Q: What does r²SCAN+rVV10 give for Zr2Te4O11Br2 (P-1)?
A: The Pugh's ductility index (B/G) is 1.40, the compressional wave velocity is 3.81 km s⁻¹, the transverse sound velocity is 2.30 km s⁻¹, the mean sound speed is 2.55 km s⁻¹, the T_D is 292 K and the amorphous limit of the lattice thermal conductivity is 0.70 W/mK.

Task: estimate the r²SCAN+rVV10 result for monoclinic IrCuTe4 (No. 12) (remark: metallic, and in good metals electrons carry most of the heat).
Answer: Pugh's ductility index (B/G) 1.79, compressional wave velocity 3.32 km s⁻¹, transverse sound velocity 1.88 km s⁻¹, mean sound speed 2.09 km s⁻¹, T_D 215 K and amorphous limit of the lattice thermal conductivity 0.47 W/mK

Q: What does r²SCAN give for hexagonal AlInMo4C2 (No. 187) (remark: metallic, and in good metals electrons carry most of the heat)?
A: The Pugh's ductility index (B/G) is 1.81, the compressional wave velocity is 6.41 km s⁻¹, the transverse sound velocity is 3.62 km s⁻¹, the mean sound speed is 4.02 km s⁻¹, the T_D is 498 K and the amorphous limit of the lattice thermal conductivity is 1.3 W/mK.

Task: estimate the r²SCAN result for cubic La2SrO4 (No. 227).
Answer: Pugh's ductility index (B/G) 2.91, compressional wave velocity 5.16 km s⁻¹, transverse sound velocity 2.50 km s⁻¹, mean sound speed 2.81 km s⁻¹, T_D 311 K and amorphous limit of the lattice thermal conductivity 0.78 W/mK

Task: estimate the r²SCAN result for orthorhombic Al4CuMg (No. 63) (remark: metallic, and in good metals electrons carry most of the heat).
Answer: Pugh's ductility index (B/G) 2.04, compressional wave velocity 6.58 km s⁻¹, transverse sound velocity 3.59 km s⁻¹, mean sound speed 4.00 km s⁻¹, T_D 466 K and amorphous limit of the lattice thermal conductivity 1.2 W/mK

Task: estimate the r²SCAN+U result for quadruple perovskite Mn4Cu3SmO12 (No. 204) (remark: metallic, and in good metals electrons carry most of the heat).
Answer: Pugh's ductility index (B/G) 2.01, compressional wave velocity 7.48 km s⁻¹, transverse sound velocity 4.09 km s⁻¹, mean sound speed 4.56 km s⁻¹, T_D 638 K and amorphous limit of the lattice thermal conductivity 1.9 W/mK

Q: What does r²SCAN give for cubic InZnBa2 (No. 225) (remark: metallic, and in good metals electrons carry most of the heat)?
A: The Pugh's ductility index (B/G) is 1.62, the compressional wave velocity is 2.91 km s⁻¹, the transverse sound velocity is 1.69 km s⁻¹, the mean sound speed is 1.88 km s⁻¹, the T_D is 168 K and the amorphous limit of the lattice thermal conductivity is 0.32 W/mK.

Q: What does r²SCAN give for tetragonal AlZn3Zr4 (No. 123) (remark: metallic, and in good metals electrons carry most of the heat)?
A: The Pugh's ductility index (B/G) is 2.77, the compressional wave velocity is 4.96 km s⁻¹, the transverse sound velocity is 2.45 km s⁻¹, the mean sound speed is 2.75 km s⁻¹, the T_D is 310 K and the amorphous limit of the lattice thermal conductivity is 0.78 W/mK.

Q: What does r²SCAN give for Sc4Pt3Ag (R-3m) (remark: metallic, and in good metals electrons carry most of the heat)?
A: The Pugh's ductility index (B/G) is 3.68, the compressional wave velocity is 4.27 km s⁻¹, the transverse sound velocity is 1.90 km s⁻¹, the mean sound speed is 2.15 km s⁻¹, the T_D is 243 K and the amorphous limit of the lattice thermal conductivity is 0.65 W/mK.

Q: What does r²SCAN give for ScCo2Sn (Fm-3m) (remark: metallic, and in good metals electrons carry most of the heat)?
A: The Pugh's ductility index (B/G) is 1.45, the compressional wave velocity is 5.59 km s⁻¹, the transverse sound velocity is 3.35 km s⁻¹, the mean sound speed is 3.71 km s⁻¹, the T_D is 447 K and the amorphous limit of the lattice thermal conductivity is 1.1 W/mK.

Task: estimate the r²SCAN result for tetragonal GaPd2CaSi (No. 129) (remark: metallic, and in good metals electrons carry most of the heat).
Answer: Pugh's ductility index (B/G) 3.57, compressional wave velocity 4.74 km s⁻¹, transverse sound velocity 2.14 km s⁻¹, mean sound speed 2.42 km s⁻¹, T_D 274 K and amorphous limit of the lattice thermal conductivity 0.73 W/mK

Q: What does r²SCAN give for V3Ga (P4/mmm) (remark: metallic, and in good metals electrons carry most of the heat)?
A: The Pugh's ductility index (B/G) is 1.53, the compressional wave velocity is 6.05 km s⁻¹, the transverse sound velocity is 3.58 km s⁻¹, the mean sound speed is 3.96 km s⁻¹, the T_D is 491 K and the amorphous limit of the lattice thermal conductivity is 1.3 W/mK.
Measurements on V3Ga (A15, Pm-3n) find a Debye temperature of 310 K (calorimetric).

Task: estimate the r²SCAN result for Y5Rh15B4 (P4/mmm) (remark: metallic, and in good metals electrons carry most of the heat).
Answer: Pugh's ductility index (B/G) 2.29, compressional wave velocity 5.64 km s⁻¹, transverse sound velocity 2.96 km s⁻¹, mean sound speed 3.32 km s⁻¹, T_D 402 K and amorphous limit of the lattice thermal conductivity 1.1 W/mK

Task: estimate the r²SCAN result for orthorhombic RuNi4W (No. 65) (remark: metallic, and in good metals electrons carry most of the heat).
Answer: Pugh's ductility index (B/G) 2.21, compressional wave velocity 5.86 km s⁻¹, transverse sound velocity 3.11 km s⁻¹, mean sound speed 3.47 km s⁻¹, T_D 454 K and amorphous limit of the lattice thermal conductivity 1.3 W/mK

Task: estimate the r²SCAN result for orthorhombic Sn3Ni2La3 (No. 63) (remark: metallic, and in good metals electrons carry most of the heat).
Answer: Pugh's ductility index (B/G) 2.10, compressional wave velocity 3.94 km s⁻¹, transverse sound velocity 2.13 km s⁻¹, mean sound speed 2.38 km s⁻¹, T_D 241 K and amorphous limit of the lattice thermal conductivity 0.53 W/mK

Q: What does r²SCAN give for FePd6Ga (P4/mmm) (remark: metallic, and in good metals electrons carry most of the heat)?
A: The Pugh's ductility index (B/G) is 3.45, the compressional wave velocity is 4.79 km s⁻¹, the transverse sound velocity is 2.19 km s⁻¹, the mean sound speed is 2.47 km s⁻¹, the T_D is 301 K and the amorphous limit of the lattice thermal conductivity is 0.86 W/mK.

Task: estimate the r²SCAN result for monoclinic ZrYO3 (No. 5).
Answer: Pugh's ductility index (B/G) 2.08, compressional wave velocity 7.09 km s⁻¹, transverse sound velocity 3.84 km s⁻¹, mean sound speed 4.28 km s⁻¹, T_D 531 K and amorphous limit of the lattice thermal conductivity 1.4 W/mK

Q: What does r²SCAN give for orthorhombic Ni5Co3 (No. 65) (remark: metallic, and in good metals electrons carry most of the heat)?
A: The Pugh's ductility index (B/G) is 2.84, the compressional wave velocity is 5.91 km s⁻¹, the transverse sound velocity is 2.89 km s⁻¹, the mean sound speed is 3.25 km s⁻¹, the T_D is 440 K and the amorphous limit of the lattice thermal conductivity is 1.3 W/mK.

Q: What does r²SCAN give for monoclinic CsSb2F7 (No. 15)?
A: The Pugh's ductility index (B/G) is 2.32, the compressional wave velocity is 2.27 km s⁻¹, the transverse sound velocity is 1.19 km s⁻¹, the mean sound speed is 1.33 km s⁻¹, the T_D is 149 K and the amorphous limit of the lattice thermal conductivity is 0.37 W/mK.

Q: What does r²SCAN give for monoclinic SnPt3Pd4 (No. 12) (remark: metallic, and in good metals electrons carry most of the heat)?
A: The Pugh's ductility index (B/G) is 3.86, the compressional wave velocity is 4.30 km s⁻¹, the transverse sound velocity is 1.88 km s⁻¹, the mean sound speed is 2.13 km s⁻¹, the T_D is 254 K and the amorphous limit of the lattice thermal conductivity is 0.72 W/mK.

Task: estimate the r²SCAN+rVV10 result for tetragonal Sc2Ca2Sb2P (No. 139) (remark: metallic, and in good metals electrons carry most of the heat).
Answer: Pugh's ductility index (B/G) 1.70, compressional wave velocity 5.13 km s⁻¹, transverse sound velocity 2.95 km s⁻¹, mean sound speed 3.27 km s⁻¹, T_D 325 K and amorphous limit of the lattice thermal conductivity 0.68 W/mK

Q: What does r²SCAN+rVV10 give for Sr2CaAs2 (Ibam)?
A: The Pugh's ductility index (B/G) is 1.93, the compressional wave velocity is 4.15 km s⁻¹, the transverse sound velocity is 2.30 km s⁻¹, the mean sound speed is 2.56 km s⁻¹, the T_D is 241 K and the amorphous limit of the lattice thermal conductivity is 0.49 W/mK.

Task: estimate the r²SCAN+rVV10 result for C5H10Br2O2 (P21/c).
Answer: Pugh's ductility index (B/G) 2.01, compressional wave velocity 3.24 km s⁻¹, transverse sound velocity 1.77 km s⁻¹, mean sound speed 1.97 km s⁻¹, T_D 270 K and amorphous limit of the lattice thermal conductivity 0.80 W/mK

Q: What does r²SCAN+rVV10 give for tetragonal Sr2TeS (No. 123)?
A: The Pugh's ductility index (B/G) is 1.53, the compressional wave velocity is 4.33 km s⁻¹, the transverse sound velocity is 2.55 km s⁻¹, the mean sound speed is 2.83 km s⁻¹, the T_D is 264 K and the amorphous limit of the lattice thermal conductivity is 0.52 W/mK.

Task: estimate the r²SCAN result for Mg5Pd4Zn4 (I4/m) (remark: metallic, and in good metals electrons carry most of the heat).
Answer: Pugh's ductility index (B/G) 3.75, compressional wave velocity 4.34 km s⁻¹, transverse sound velocity 1.92 km s⁻¹, mean sound speed 2.17 km s⁻¹, T_D 253 K and amorphous limit of the lattice thermal conductivity 0.70 W/mK

Task: estimate the r²SCAN result for ZnPO3F (P-1).
Answer: Pugh's ductility index (B/G) 1.84, compressional wave velocity 3.84 km s⁻¹, transverse sound velocity 2.16 km s⁻¹, mean sound speed 2.40 km s⁻¹, T_D 298 K and amorphous limit of the lattice thermal conductivity 0.79 W/mK

Task: estimate the r²SCAN result for orthorhombic Pd5Sc (No. 65) (remark: metallic, and in good metals electrons carry most of the heat).
Answer: Pugh's ductility index (B/G) 2.80, compressional wave velocity 4.88 km s⁻¹, transverse sound velocity 2.40 km s⁻¹, mean sound speed 2.70 km s⁻¹, T_D 322 K and amorphous limit of the lattice thermal conductivity 0.87 W/mK

Task: estimate the r²SCAN+rVV10 result for monoclinic BiLaSe3 (No. 11).
Answer: Pugh's ductility index (B/G) 2.41, compressional wave velocity 3.60 km s⁻¹, transverse sound velocity 1.86 km s⁻¹, mean sound speed 2.09 km s⁻¹, T_D 202 K and amorphous limit of the lattice thermal conductivity 0.43 W/mK

Q: What does r²SCAN give for tetragonal Rh4GdB4 (No. 137) (remark: metallic, and in good metals electrons carry most of the heat)?
A: The Pugh's ductility index (B/G) is 2.37, the compressional wave velocity is 6.25 km s⁻¹, the transverse sound velocity is 3.25 km s⁻¹, the mean sound speed is 3.63 km s⁻¹, the T_D is 477 K and the amorphous limit of the lattice thermal conductivity is 1.4 W/mK.

Q: What does r²SCAN+rVV10 give for rhombohedral Ga4CdSb4S (No. 160)?
A: The Pugh's ductility index (B/G) is 1.82, the compressional wave velocity is 4.24 km s⁻¹, the transverse sound velocity is 2.39 km s⁻¹, the mean sound speed is 2.65 km s⁻¹, the T_D is 261 K and the amorphous limit of the lattice thermal conductivity is 0.55 W/mK.

Q: What does r²SCAN give for orthorhombic RhNiCa2N2 (No. 47) (remark: metallic, and in good metals electrons carry most of the heat)?
A: The Pugh's ductility index (B/G) is 2.05, the compressional wave velocity is 6.32 km s⁻¹, the transverse sound velocity is 3.43 km s⁻¹, the mean sound speed is 3.83 km s⁻¹, the T_D is 458 K and the amorphous limit of the lattice thermal conductivity is 1.2 W/mK.

Q: What does r²SCAN+U give for rhombohedral KU2P3O12 (No. 167)?
A: The Pugh's ductility index (B/G) is 2.73, the compressional wave velocity is 5.16 km s⁻¹, the transverse sound velocity is 2.56 km s⁻¹, the mean sound speed is 2.87 km s⁻¹, the T_D is 333 K and the amorphous limit of the lattice thermal conductivity is 0.87 W/mK.